Computed values

crystal	symmetry	system	method	remark	result
AgAlTe2	Pmn2_1	-	PBEsol+D3(BJ)	-	density of electronic states g(E) within roughly 0.4 eV on either side of the Fermi level 0.067 states/eV per atom
ordered Ta0.5Nb0.5Ni3	Cmmm	-	PBEsol	-	density of electronic states g(E) within roughly 0.4 eV on either side of the Fermi level 0.476 states/eV per atom; VRH shear modulus G 102.6 GPa; Young's modulus E in the Hill approximation 269.3 GPa; largest normal-mode wavenumber at the simulation cell's Brillouin-zone center 266.7 cm⁻¹; excess enthalpy over a mechanical mixture of I4/mmm TaNi3 and I4/mmm NbNi3 0.171 meV atom⁻¹; Poisson's ratio (Voigt–Reuss–Hill average) 0.313
Nb3Mn2Pd	P4/mmm	-	BLYP	-	density of electronic states g(E) within roughly 0.4 eV on either side of the Fermi level 0.731 states/eV per atom
Ti3NbPt2	P4/mmm	-	GAM	-	density of electronic states g(E) within roughly 0.4 eV on either side of the Fermi level 1.300 states/eV per atom
Zr3Ti3Mn2CoPd3	Cmm2	-	LDA	-	density of electronic states g(E) within roughly 0.4 eV on either side of the Fermi level 0.938 states/eV per atom
Nb2C	P-3m1	-	r2SCAN+SOC	-	density of electronic states g(E) within roughly 0.4 eV on either side of the Fermi level 0.404 states/eV per atom
PbSi7C2Ge6	Imm2	+0.8% uniaxial strain along [001]	WC	-	density of electronic states g(E) within roughly 0.4 eV on either side of the Fermi level 0.228 states/eV per atom
W3Zn2CdIn6	Fmmm	cell parameters taken from W3Zn2CdAl6	HSE12	-	density of electronic states g(E) within roughly 0.4 eV on either side of the Fermi level 0.068 states/eV per atom
La6Zn4AlIn	I4/mmm	-	r2SCAN	-	density of electronic states g(E) within roughly 0.4 eV on either side of the Fermi level 0.883 states/eV per atom
Mg3CdZr4Zn4	I4mm	-	r2SCAN	-	density of electronic states g(E) within roughly 0.4 eV on either side of the Fermi level 0.534 states/eV per atom; largest normal-mode wavenumber at the simulation cell's Brillouin-zone center 270.2 cm⁻¹; excess enthalpy over a mechanical mixture of P4/nmm MgZrZn and P4/nmm CdZrZn -15.49 meV atom⁻¹
Ta4C3O	Pm-3m	-	r2SCAN	-	density of electronic states g(E) within roughly 0.4 eV on either side of the Fermi level 0.377 states/eV per atom
TiRu	Cmmm	-	optB88-vdW	-	density of electronic states g(E) within roughly 0.4 eV on either side of the Fermi level 0.871 states/eV per atom
ScNiGe	Pnma	cell parameters taken from TiNiGe	r2SCAN	-	density of electronic states g(E) within roughly 0.4 eV on either side of the Fermi level 0.416 states/eV per atom
Ti3Ag5	Amm2	-	WC	-	density of electronic states g(E) within roughly 0.4 eV on either side of the Fermi level 0.938 states/eV per atom; spin polarisation of the electronic states near the Fermi level 8.05 %; highest spin magnetic moment among all atomic sites 1.143 μ_B; mixing energy relative to Ti and Ag in the P63/mmc structure 71.47 meV atom⁻¹
HfNb3Ru2	P4/mmm	-	LDA	-	density of electronic states g(E) within roughly 0.4 eV on either side of the Fermi level 1.059 states/eV per atom
Zn4InHg3Al4	I4mm	-	HSE06	doubtful	density of electronic states g(E) within roughly 0.4 eV on either side of the Fermi level 0.278 states/eV per atom
Cu2Ni2AgAuIn4	Cm	-	optB88-vdW	-	density of electronic states g(E) within roughly 0.4 eV on either side of the Fermi level 0.417 states/eV per atom
CuV2O4	Fd-3m	-	WC	not the ground state	density of electronic states g(E) within roughly 0.4 eV on either side of the Fermi level 0.777 states/eV per atom; spin polarisation of the electronic states near the Fermi level 74.27 %; highest spin magnetic moment among all atomic sites 1.133 μ_B
FeGaGe	P4/nmm	-	r2SCAN	-	density of electronic states g(E) within roughly 0.4 eV on either side of the Fermi level 0.506 states/eV per atom; largest normal-mode wavenumber at the simulation cell's Brillouin-zone center 310.4 cm⁻¹
ordered Sn0.5Ge0.5Te	Pm	-	M06-SX	-	density of electronic states g(E) within roughly 0.4 eV on either side of the Fermi level 0.073 states/eV per atom
W2GeP	Cmm2	-	optB88-vdW	-	density of electronic states g(E) within roughly 0.4 eV on either side of the Fermi level 0.360 states/eV per atom
YZrAs	I4/mmm	-	LAK	-	density of electronic states g(E) within roughly 0.4 eV on either side of the Fermi level 0.804 states/eV per atom
LaHf2Zn3In6	C2/m	-	WC	-	density of electronic states g(E) within roughly 0.4 eV on either side of the Fermi level 0.379 states/eV per atom
ZnAg3Zr4Bi4	I4mm	cell parameters taken from Mg3ZnZr4Bi4	LDA	-	density of electronic states g(E) within roughly 0.4 eV on either side of the Fermi level 0.801 states/eV per atom
A15 Ti3Ir	Pm-3n	-	LDA	-	density of electronic states g(E) within roughly 0.4 eV on either side of the Fermi level 1.284 states/eV per atom
LuScIn4S8	C2/m	-2% biaxial strain in the (010) plane	SG4	-	density of electronic states g(E) within roughly 0.4 eV on either side of the Fermi level 0.385 states/eV per atom
ordered Pd5Zn0.5Hg0.5	C2/m	-	rev-vdW-DF2	-	density of electronic states g(E) within roughly 0.4 eV on either side of the Fermi level 1.197 states/eV per atom
YMnIrGe2	F222	-	r2SCAN	-	density of electronic states g(E) within roughly 0.4 eV on either side of the Fermi level 0.411 states/eV per atom; spin polarisation of the electronic states near the Fermi level 47.77 %; largest normal-mode wavenumber at the simulation cell's Brillouin-zone center 281.1 cm⁻¹; highest spin magnetic moment among all atomic sites 3.573 μ_B
SrCu2O3	Cmmm	at 15 GPa	mBEEF	-	density of electronic states g(E) within roughly 0.4 eV on either side of the Fermi level 0.285 states/eV per atom
Cd9InSb2	P-3m1	-	HSE06	-	density of electronic states g(E) within roughly 0.4 eV on either side of the Fermi level 0.298 states/eV per atom
PdAlSn	F-43m	-	PBEsol	-	density of electronic states g(E) within roughly 0.4 eV on either side of the Fermi level 0.324 states/eV per atom; largest normal-mode wavenumber at the simulation cell's Brillouin-zone center 235.9 cm⁻¹; excess enthalpy over a mechanical mixture of Fm-3m PdAl2 and Fm-3m PdSn2 0.614 meV atom⁻¹
HfMoSn2S8	C2/m	-	PBEsol	-	density of electronic states g(E) within roughly 0.4 eV on either side of the Fermi level 0.449 states/eV per atom; VRH shear modulus G 23.40 GPa; Young's modulus E in the Hill approximation 57.67 GPa; Poisson's ratio (Voigt–Reuss–Hill average) 0.232; longitudinal sound velocity vl (polycrystalline) 3.753 km s⁻¹; transverse elastic wave velocity in the polycrystal 2.217 km s⁻¹